Q: What does r²SCAN give for La₂CuGe₆ (No. 38)?
A: The density is 6.67 g/cm³, the energy above competing phases is 67 meV/atom, the cohesive energy is 4.38 eV/atom and the states at Fermi level is 0.27 per eV per atom.